Calculated properties

1. VGaO3 (space group P6_3/mmc, No. 194): r2SCAN maximum local spin moment 1.713 μB
2. sodium copper trifluoride (space group Pnma, No. 62), (100) surface, 8.3 Å thick: PBEsol maximum local spin moment 0.647 μB
3. KFeAgF6 (space group C2): PBEsol maximum local spin moment 3.512 μB
4. CoO8Cl2 (space group R-3), sheet, 2 layers: r2SCAN maximum local spin moment 2.710 μB